Calculated properties

WReS4, 2D form by PBE → a 3.162 Å, b 5.551 Å, mean NN distance 2.401 Å, z_max − z_min of the atomic positions 3.263 Å
HfVO4 in P-4m2, at 20 GPa by PW91 → maximum atom-resolved spin moment 0.957 μB
FePd2PtNi4 in P4mm by PBE → cell volume per atom 13 A^3/atom
Ga6SbBi5 in Pmm2, +2.4% [100] uniaxial strain by r2SCAN → cell volume per atom 32 A^3/atom